First-principles data

Calculations on monoclinic S5TeTi3 [Cm, monoclinic] with HSE06+D3(BJ) (remark: doubtful: the cell and its end members may not have kept one structure) yield a mixing energy relative to TiTe2 and TiS2 in the R3m structure of -1.687 meV atom⁻¹.